Fe2Co2NiAl (space group P-3m1); r²SCAN; average energy of a set of vacancies 1.45 eV
CaCuIr (space group Imma, no. 74); r²SCAN; average energy of a set of vacancies 1.28 eV
AlSi2Tm2 (space group Immm, no. 71); r²SCAN; average energy of a set of vacancies 2.07 eV
Rh2Ge (space group Pnma); r²SCAN; average energy of a set of vacancies 1.20 eV
Mn5Ge (space group Cmmm); r²SCAN; average energy of a set of vacancies 1.44 eV
AgCa2Zn3 (space group Cm, no. 8); r²SCAN; average energy of a set of vacancies 1.11 eV
Au5Cr (space group Cmmm, no. 65); r²SCAN; average energy of a set of vacancies 0.63 eV
CaFe2Si2 (space group I4/mmm, no. 139); r²SCAN; average energy of a set of vacancies 2.10 eV
Mn3Os13 (space group Amm2); r²SCAN; average energy of a set of vacancies 2.61 eV
AgInMg14 (space group P4/mmm, no. 123); r²SCAN; average energy of a set of vacancies 0.49 eV
BeRh2Ti (space group Fm-3m, no. 225); r²SCAN; average energy of a set of vacancies 2.09 eV
ThYZn17 (space group R3m, no. 160); r²SCAN; average energy of a set of vacancies 0.74 eV